Simulation summary

1. Ba4Zr3O10 in the Ruddlesden-Popper structure, (001) film at -2% biaxial strain, space group Cmce, the ideal Ruddlesden-Popper cell's axes a ≤ b, single domain at 0 K and fixed strain: DFT (PBEsol) (remark: not checked against measurements; the Ruddlesden-Popper cell can't hold tilts that may lower it) permittivity between fields of ±1 MV/cm (normal to the film) 31.5, polarization induced by 1 MV/cm (normal to the film) 2.70 μC/cm², energy density stored at 1 MV/cm (normal to the film) 1.34 J/cm³
2. Cd-alloyed rock-salt MgO containing 2 Cd in place of Mg per 16 formula units, one quasi-random cell, stress-free, space group Fmmm, pseudocubic axes a ≤ b ≤ c, single domain at 0 K and fixed strain: r2SCAN+rVV10 with PBEsol's Born charges and ε∞ (remark: not checked against measurements; r2SCAN+rVV10 misses the rise in permittivity seen in real (Be,Mg)O films) permittivity between fields of ±1 MV/cm (along c) 11.8, polarization induced by 1 MV/cm (along c) 0.96 μC/cm², energy density stored at 1 MV/cm (along c) 0.48 J/cm³
3. NaCl-type MgO with 4 Ga on Mg sites and 2 vacant Mg sites in 16 formula units, minimum-energy arrangement found, unstressed, SG C2/m, axes of the pseudocubic cell labeled a ≤ b ≤ c, single domain, T = 0 K, fixed strain: DFT-LDA (remark: not checked against measurements; r2SCAN+rVV10 misses the rise in permittivity seen in real (Be,Mg)O films) permittivity between fields of ±1 MV/cm (along c) 20.5, polarization induced by 1 MV/cm (along c) 1.73 μC/cm², energy density stored at 1 MV/cm (along c) 0.87 J/cm³
4. perovskite SrZrO3 with 1 N for O and 1 F for O in 8 formula units, lowest arrangement found, stress-free, space group P1, pseudocubic axes a ≤ b ≤ c, single domain at 0 K and fixed strain: r2SCAN+rVV10 with PBEsol's Born charges and ε∞ (remark: not checked against measurements; the cell is polar, so this may be a frozen ferroelectric's response) permittivity between fields of ±1 MV/cm (along a) 32.8, polarization induced by 1 MV/cm (along a) 2.81 μC/cm², energy density stored at 1 MV/cm (along a) 1.40 J/cm³
5. perovskite-type CaTiO3 in which strontium replaces 1 of the calcium atoms and hafnium replaces 1 of the titanium atoms in 8 formula units, one special quasirandom structure, stress-free geometry, space group P1, pseudocubic a ≤ b ≤ c, mechanically clamped single domain at 0 K: r2SCAN+rVV10 with PBEsol's Born charges and ε∞ (remark: this method missed its lab check; the perovskite cell's tilts and polarity may come from its cation order; the cell is polar, so this may be a frozen ferroelectric's response; r2SCAN+rVV10 overestimates undoped CaTiO3's permittivity) permittivity between fields of ±1 MV/cm (along a) 160, polarization induced by 1 MV/cm (along a, in the stiffer sense) 13.99 μC/cm², energy density stored at 1 MV/cm (along a, in the stiffer sense) 4.55 J/cm³, polarization induced by 1 MV/cm (along a, in the softer sense) 14.18 μC/cm², energy density stored at 1 MV/cm (along a, in the softer sense) 5.15 J/cm³
6. a (110) superlattice of perovskite SrTiO3 and SrHfO3, 2 and 2 cation planes in turn, stress-free, space group Pc, pseudocubic axes a ≤ b, single domain at 0 K and fixed strain: r2SCAN+rVV10 with PBEsol's Born charges and ε∞ (remark: this method missed its lab check; the cell is polar, so this may be a frozen ferroelectric's response; omits the quantum motion that keeps real SrTiO3 non-polar) permittivity between fields of ±1 MV/cm (normal to the layers) 57.8, polarization induced by 1 MV/cm (normal to the layers) 5.03 μC/cm², energy density stored at 1 MV/cm (normal to the layers) 2.51 J/cm³
7. perovskite BaZrO3 with 1 Zr vacancy and 2 O vacancies in 8 formula units, lowest arrangement found, stress-free, space group Pm, pseudocubic axes a ≤ b ≤ c, single domain at 0 K and fixed strain: r2SCAN+rVV10 with PBEsol's Born charges and ε∞ (remark: not checked against measurements; the cell is polar, so this may be a frozen ferroelectric's response) permittivity between fields of ±1 MV/cm (along a) 44.6, polarization induced by 1 MV/cm (along a, in the stiffer sense) 3.84 μC/cm², energy density stored at 1 MV/cm (along a, in the stiffer sense) 1.90 J/cm³, polarization induced by 1 MV/cm (along a, in the softer sense) 3.88 μC/cm², energy density stored at 1 MV/cm (along a, in the softer sense) 1.94 J/cm³
8. boron-doped anatase TiO2 (16 f.u. cell, 3 Ti → B, 1 additional B inserted interstitially), energetically most favorable arrangement found, stress-free cell (P1), referred to ideal anatase axes with a ≤ b, mechanically clamped single-domain response at 0 K: DFT-LDA (remark: the same calculation in r2SCAN+rVV10 missed its lab check) permittivity between fields of ±1 MV/cm (along a) 31.4, polarization induced by 1 MV/cm (along a, in the stiffer sense) 2.67 μC/cm², energy density stored at 1 MV/cm (along a, in the stiffer sense) 1.33 J/cm³, polarization induced by 1 MV/cm (along a, in the softer sense) 2.72 μC/cm², energy density stored at 1 MV/cm (along a, in the softer sense) 1.36 J/cm³
9. a (100) superlattice of anatase TiO2 and SnO2, 2 and 1 cation planes in turn, stress-free, space group Imma, the ideal anatase cell's axes, single domain at 0 K and fixed strain: r2SCAN+rVV10 with PBEsol's Born charges and ε∞ (remark: this method missed its lab check) permittivity between fields of ±1 MV/cm (normal to the layers) 37.5, polarization induced by 1 MV/cm (normal to the layers) 3.23 μC/cm², energy density stored at 1 MV/cm (normal to the layers) 1.61 J/cm³
10. Zn-alloyed rock-salt MgO containing 2 Zn in place of Mg per 16 formula units, one quasi-random cell, stress-free, space group Fmmm, pseudocubic axes a ≤ b ≤ c, single domain at 0 K and fixed strain: DFT (PBEsol) (remark: not checked against measurements; r2SCAN+rVV10 misses the rise in permittivity seen in real (Be,Mg)O films) permittivity between fields of ±1 MV/cm (along c) 11.4, polarization induced by 1 MV/cm (along c) 0.92 μC/cm², energy density stored at 1 MV/cm (along c) 0.46 J/cm³
11. Ca-substituted Ruddlesden-Popper Sr5Ti4O13 (4 Ca on Sr sites per 2 f.u.), minimum-energy arrangement found, unstressed, SG C2221, Ruddlesden-Popper parent axes a ≤ b, single domain, T = 0 K, fixed strain: DFT (PBEsol) (remark: the same calculation in r2SCAN+rVV10 missed its lab check) permittivity between fields of ±1 MV/cm (along b) 170, polarization induced by 1 MV/cm (along b) 14.93 μC/cm², energy density stored at 1 MV/cm (along b) 5.16 J/cm³
12. perovskite BaZrO3 with 1 Zn substituting for Zr and 1 O vacancy per 8 formula units, most stable configuration found, fully relaxed cell, monoclinic Cm, pseudocubic a ≤ b ≤ c, monodomain, constant strain, T = 0 K: r2SCAN+rVV10 with PBEsol's Born charges and ε∞ (remark: not checked against measurements; the cell is polar, so this may be a frozen ferroelectric's response; its symmetry isn't settled) permittivity between fields of ±1 MV/cm (along c) 41.7, polarization induced by 1 MV/cm (along c, in the stiffer sense) 3.58 μC/cm², energy density stored at 1 MV/cm (along c, in the stiffer sense) 1.77 J/cm³, polarization induced by 1 MV/cm (along c, in the softer sense) 3.63 μC/cm², energy density stored at 1 MV/cm (along c, in the softer sense) 1.82 J/cm³